Calculated properties

PET-OMat-S (machine-learned potential) gives Al3CuFe2 (space group P4/mmm) (under uniaxial strain of +1.5% in the [110] direction, other dimensions fixed) a softest optical mode frequency at q = 0 (negative if unstable) of 132.5 cm^-1.
r²SCAN gives ZnSr2O2ClBr (space group I4mm) an enthalpy of formation of -2.50 eV per atom.